Computed values

| crystal | space group | system | functional | remark | E_f [eV] |
|---|---|---|---|---|---|
| In6PAs5 | P1 | neutral P-on-As antisite (site 1 of 5), 24-atom cell, from the pure elements | DFT-LDA | doubtful: it includes the strain energy of another functional's geometry | 0.12 |
| B20 RuGe | P2₁3, #198 | neutral vacancy on the ruthenium sublattice, 32-atom supercell, Ge-rich conditions | AM05 | doubtful: it includes the strain energy of another functional's geometry | 0.44 |
| GaAl₆As₅Sb₂ | Cm, #8 | neutral copper interstitial defect, supercell size: 42 atoms, reference: pure elements | PW91 | doubtful: it includes the strain energy of another functional's geometry | 1.59 |
| dihafnium sulfide (Hf₂S) | P6₃/mmc, #194 | neutral nitrogen interstitial defect, 24-atom supercell, Hf-rich conditions | WC | doubtful: it includes the strain energy of another functional's geometry | -4.27 |
| Ga2CS | Cm | neutral S-on-C antisite, under +3.6% of biaxial strain in the (10-10) plane (on the ordered crystal's own axes), 32-atom cell, from the pure elements | GGA-PBEsol | - | -0.98 |
| GaAl₅Sb₆ | Cm, #8 | neutral vacancy on the antimony sublattice (site 6 of 6), supercell size: 36 atoms, reference: pure elements | MACE-MPA-0 (machine-learned potential) | - | 3.12 |
| Li₅Sn₂ | R3̄m, #166 | neutral vacancy on the lithium sublattice (next to 4 Li and 4 Sn), 28-atom supercell, Sn-rich conditions | r²SCAN+rVV10 | doubtful: it includes the strain energy of another functional's geometry | 0.28 |
| TiSiC₂ | P3m1, #156 | neutral vacancy on the silicon sublattice (site 2 of 2), biaxial ε_∥ = -1.5%, (0001) plane in the ordered lattice's basis, cell size 32 atoms, μ_i at pure-element values | SevenNet-0 (machine-learned potential) | doubtful: the cell, or its vacuum, may be too small for this result | 6.62 |
| Zn4GeSiO8 | I-4 | neutral O vacancy (next to 1 Si), 42-atom cell, from the pure elements | r²SCAN | - | 5.38 |
| Si6C5Ge | Cm | neutral Cu interstitial, 24-atom cell, from the pure elements | vdW-DF-cx | doubtful: it includes the strain energy of another functional's geometry | 3.78 |
| TaWSe4 | P-3m1 | neutral Ta vacancy, 36-atom cell, from the pure elements | rev-vdW-DF2 | - | 4.17 |
| MnVC₂ | P6̄m2, #187 | neutral vacancy on the vanadium sublattice, supercell size: 36 atoms, reference: pure elements | MACE-MPA-0 (machine-learned potential) | - | 3.81 |
| Mo₂SSe₂Te | P3m1, #156 | neutral fluorine interstitial defect, supercell size: 24 atoms, reference: pure elements | vdW-DF2 | doubtful: it includes the strain energy of another functional's geometry | 0.00 |
| In₄GaAlAs₆ | P1, #1 | neutral vacancy on the indium sublattice (site 1 of 4), supercell size: 36 atoms, reference: pure elements | PBE+D3 | doubtful: it includes the strain energy of another functional's geometry | 2.46 |
| SnGe3Se3Te | Pm | neutral Sn vacancy, 32-atom cell, from the pure elements | PET-OMAD-S (machine-learned potential) | doubtful: it includes the strain energy of another functional's geometry | 1.38 |
| CdZn₅S₃Te₃ | P3m1, #156 | neutral vacancy on the zinc sublattice (site 5 of 5), supercell size: 36 atoms, reference: pure elements | DFT-LDA | - | 2.41 |
| TiTaRu₂ | Fm3̄m, #225 | neutral vacancy on the ruthenium sublattice, supercell size: 32 atoms, reference: pure elements | r²SCAN | doubtful: it includes the strain energy of another functional's geometry | 1.59 |
| Bi₆TeSe₅ | P3m1, #156 | neutral vacancy on the selenium sublattice (site 2 of 5), supercell size: 36 atoms, reference: pure elements | PBE+D3(BJ) | - | 1.91 |
| ZrTiAl₂Sb₂ | F222, #22 | neutral vacancy on the zirconium sublattice, supercell size: 36 atoms, reference: pure elements | MACE-MPA-0 (machine-learned potential) | - | 2.47 |
| Zn₄Se₂TeS | I4̄2m, #121 | neutral argon interstitial defect, supercell size: 32 atoms, reference: pure elements | GGA-PBEsol | - | 3.67 |
| chromium(III) tantalate (CrTaO₄) | Cmmm, #65 | neutral antisite tantalum on the chromium sublattice, biaxial ε_∥ = -3% on (001) ≡ {001}_tet, 24 atoms/cell, μ_i from the pure elements | GGA-PBEsol | doubtful: it includes the strain energy of another functional's geometry | -1.20 |
| GaAlN₂ | Cm, #8 | neutral antisite gallium on the aluminum sublattice (site 3 of 3), supercell size: 48 atoms, reference: pure elements | r²SCAN+D3(BJ)-ATM | - | 1.96 |
| TiMoN₂ | P3m1, #156 | neutral vacancy on the nitrogen sublattice (site 2 of 4), supercell size: 32 atoms, reference: pure elements | DFT-LDA | doubtful: it includes the strain energy of another functional's geometry | 2.78 |
| Ge₃Sn₂SiN₈ | R3̄m, #166 | neutral vacancy on the nitrogen sublattice (next to 2 Ge, 1 Si and 1 Sn), supercell size: 28 atoms, reference: pure elements | MACE-MPA-0 (machine-learned potential) | - | 0.87 |